First-principles data

Compound  Space group  Case  Functional  Remark  Result
Zn6S3Se2Te  No. 156  -  HSE  -  lattice constant a 3.985 Å; lattice constant c 19.57 Å
CaCu2GeSe4  No. 121  (100) facet, 15.2 Å thick film  HSE12s  -  ionization potential 5.73 eV
Au3Bi5Sb  P31m  (10-10) surface, 5.9 Å film  r²SCAN  doubtful: it includes the strain energy of another functional's geometry  surface energy 0.41 J/m2
Hf2Pt9Ga  No. 123  neutral vacant platinum site (site 1 of 4), 24-atom host supercell, chemical potentials taken from the elemental phases  r2SCAN+SOC  -  formation energy 1.33 eV
Ti2Al5  No. 139  neutral interstitial aluminum, 35-atom host supercell  WC  -  density of states within about 0.4 eV of the Fermi level 0.653 states/eV per atom
W2Ir5Pt  No. 38  neutral vacant platinum site, 32-atom host supercell, chemical potentials taken from the elemental phases  DFT-LDA  doubtful: it includes the strain energy of another functional's geometry  formation energy 2.54 eV
Nb2VMo  No. 216  (110) facet, 4.5 Å thick film  GGA-PBEsol  -  density of states within about 0.2 eV of the Fermi level 1.419 states/eV per atom
Hf6TeS  No. 23  -  SevenNet-l3i5 (machine-learned potential)  doubtful  energy of mixing from Hf3Te and Hf3S in the I-4 structure 4.244 meV/atom
NaDySe2  No. 166  -  HSE  -  largest spin moment on one atom 4.881 μB
ScTi4In5  P4/mmm  -  GGA-PBEsol  -  shear modulus (Hill average) 58.64 GPa; Young's modulus (Hill average) 147.6 GPa; elastic constant C11 175.4 GPa; elastic constant C12 54.90 GPa; elastic constant C13 76.25 GPa; elastic constant C33 149.1 GPa
Y3Ru2Zn  No. 123  (110) facet, 9.6 Å thick film  r²SCAN  -  mean distance to the nearest neighbour 2.852 Å; distance between the film's outermost nuclei 7.423 Å; shortest distance between two atoms 2.716 Å
η-Ti3N2  No. 166  (11-20) facet, 8.9 Å thick film  HSE  -  calculated band gap 0.00 eV
In6N3PAs2  No. 156  -  HSE  -  density of states within about 0.4 eV of the Fermi level 0.090 states/eV per atom
Hf2ZrN2  No. 160  neutral vacant hafnium site (site 2 of 2), 35-atom host supercell  r²SCAN  -  mean outward shift of the defect site's first shell of neighbours 0.105 Å; largest shift of a host atom 0.125 Å
CrPd2O6  -  neutral chromium on the palladium site in a sheet, 27-atom host supercell  HSE  doubtful  calculated widest gap near the Fermi level 1.776 eV
Mg3Y3Pt2Al  P31m  -  r²SCAN  -  lattice constant a 7.484 Å; lattice constant c 4.080 Å
ScMn4P2  P42/mnm  -  GGA-PBEsol  -  formation energy -0.83 eV/atom
UNi5  No. 216  copper substitutional on nickel (16-fold site), 1/20 substitution  PBEsol+SOC  doubtful: the moment doesn't fit the electron count, so bands are partly filled on this k-mesh  net spin moment of the cell 0.597 μB; largest spin moment on one atom 0.327 μB; largest orbital moment on one atom, in size 0.261 μB
Mg4SnSiO8  No. 12  neutral tin on the magnesium site (4-fold site), 28-atom host supercell, chemical potentials taken from the elemental phases  HSE  -  formation energy 4.84 eV
zinc tetracyanidoborate (ZnB2C8N8)  No. 164  sheet, 2L  r2SCAN+D3(BJ)  -  electron affinity 4.88 eV
YB2C  Pbam  (010) surface, 13.6 Å film  optB86b-vdW  -  density of states within about 0.2 eV of the Fermi level 0.262 states/eV per atom
Ge5S6  C2/m  -  r²SCAN  -  density of states within about 0.4 eV of the Fermi level 0.310 states/eV per atom
TaMoO4  No. 65  -  GGA-PBEsol  -  volume 11.3 Å³/atom
La2O  No. 123  nitrogen substitutional on oxygen, 1/8 substitution  HSE  -  density of states within about 0.4 eV of the Fermi level 0.717 states/eV per atom